{"formula": "HgCaSrP2", "sg": "Cmc2_1", "case": "(110) facet, 12.3 Å film", "xc": "MACE-MPA-0 (machine-learned potential)", "surface energy γ [J m⁻²]": 0.81}
{"formula": "Ag2Pd", "sg": "Pnma", "case": "(001) facet, 18.1 Å film", "xc": "HISS", "remark": "doubtful: it includes the strain energy of another functional's geometry", "surface energy γ [J m⁻²]": 0.96}
{"formula": "SnAu3Sb2", "sg": "I4/mmm", "case": "(100) facet, 8.0 Å film", "xc": "vdW-DF2", "remark": "doubtful: it includes the strain energy of another functional's geometry", "surface energy γ [J m⁻²]": 0.43}
{"formula": "Cu3CoTi4", "sg": "I4mm", "case": "(100) facet, 6.4 Å film", "xc": "r²SCAN+rVV10", "surface energy γ [J m⁻²]": 2.14}